DFT results

When Al2Pt3(10-10) surface (space group No. 194) (9.3 Å thick film) is calculated with DFT (PBEsol), the work function Φ is 4.65 eV.

When ZnCaGe(11-20) surface (space group No. 187) (6.3 Å thick film) is calculated with DFT (PBEsol), the work function Φ is 4.11 eV.

We ran DFT (PBEsol) on NiZr2P2(10-10) surface (space group No. 194) (13.0 Å thick film) and found that its work function Φ is 3.75 eV.

When Al2BP2As(100) surface (space group No. 119) (5.5 Å thick film) is calculated with HSEsol (remark: doubtful), the work function Φ is 5.44 eV.

We ran DFT-LDA on SnTi4N2O(11-20) surface (space group No. 187) (7.6 Å thick film) and found that its work function Φ is 3.64 eV.

When Ga3In2NiY3(10-10) surface (space group No. 189) (12.3 Å thick film) is calculated with DFT (PBEsol), the work function Φ is 3.56 eV.

When Sn4CuPd2(10-11) surface (space group No. 166) (11.0 Å thick film) is calculated with DFT (PBEsol), the work function Φ is 4.38 eV.

We ran HSE06 hybrid DFT on La2Mg(100) surface (space group No. 63) (3.8 Å thick film) and found that its work function Φ is 2.89 eV.

When Ga5Ti2(100) surface (space group No. 127) (9.0 Å thick film) is calculated with r2SCAN meta-GGA, the work function Φ is 3.92 eV.

We ran DFT-LDA on CuAuPt4(101) surface (space group No. 123) (10.7 Å thick film) and found that its work function Φ is 5.59 eV.

We ran DFT (PBEsol) on a (10-10) surface slab of AlZrMg (roughly 14 angstroms thick, using the ordered phase's crystallographic axes, outermost aluminum atoms replaced by indium) and found that its work function Φ is 3.98 eV.

We ran r2SCAN+SOC on Pt2Rh(001) surface (space group No. 141) (11.6 Å thick film) and found that its work function Φ is 5.43 eV.